| compound | symmetry | case | theory | remark | result |
|---|---|---|---|---|---|
| As3Cd2SbSn2 | C2, no. 5 | Se substitutional on As (SeAs) (site 1 of 2), 1 out of 12 | r2SCAN | - | a-axis lattice constant 13.85 Å; b lattice parameter 6.243 Å; c-axis lattice parameter 6.284 Å; ⟨d⟩ from the doped site to its 4 NNs 2.752 Å; volume change per atom 0.958 % |
| ordered Ga0.25Al0.75As | P3m1, no. 156 | neutral Ga-on-As antisite (GaAs) (site 7 of 8), relative to the pure elements, supercell of 64 atoms | r²SCAN+D4 | doubtful: it includes the strain energy of another functional's geometry | formation energy 3.12 eV |
| NiPtZn3 | C2/c, no. 15 | - | PBEsol | - | heat of formation -0.35 eV atom⁻¹ |
| AlB2BiO6 | C2, no. 5 | - | PBEsol | - | electron effective mass m* 0.85 m₀ |
| AuCaLaPd(110) surface | F-43m, no. 216 | 5.1 Å thick | PBEsol | - | electronic density of states near the Fermi level (within about 0.2 eV) 0.779 states/eV per atom |
| BaSn2O3 | Pca21 | neutral O vacancy (site 2 of 3), 24-atom cell, from the pure elements | TM | doubtful: it includes the strain energy of another functional's geometry | formation energy 4.03 eV |
| Al4Ni3Pt | I4/mmm, no. 139 | neutral vacant Pt site (VPt), relative to the pure elements, supercell of 32 atoms | r2SCAN | - | formation energy 2.28 eV |
| InPtZn | F-43m, no. 216 | - | PBEsol | without LO-TO splitting | highest phonon wavenumber at q = 0 (without LO–TO splitting) 162 cm⁻¹ |